Calculated properties

amorphous InGaZnO4 cooled from the melt at 270 K/ps, In atom (bonded to 5 O and 1 H; to 5 O without the defect; 1.91 Å from the defect) at an O vacancy holding one H (charge -1; as H on metal; the missing O was bonded to 2 In and 2 Zn; nearest metals Zn at 1.9 Å, In at 2.0 Å, In at 2.5 Å, Zn at 2.8 Å and In at 3.5 Å) by DFT-r2SCAN (remark: such values missed their lab check, which had only other elements; a learned potential made the glass; metals trap two of the electrons, and in HSE06 such forms are almost never as stable as charge +1; includes a lasting rearrangement of the glass) -> C_Q (e²qQ/h) of ¹¹⁵In 234 MHz, electric-field-gradient (EFG) asymmetry η 0.13
α-quartz SiO2(0001) slab at a geminal hydroxyl coverage of 9.7 OH/nm², etch step (*O)2SiF2 + H2S(g) → (*O)SiF2(SH) + *OH (H2S breaking the Si-O back bond), periodic slab with a lateral area of 1.44 nm² by HSE06-D3(BJ)//r²SCAN+rVV10 with a CCSD(T) cluster correction (remark: not checked against measurements) -> adsorption energy E_ads before reaction (negative = exothermic) -0.50 eV, relative energy of the product (separated reactants = 0) 0.56 eV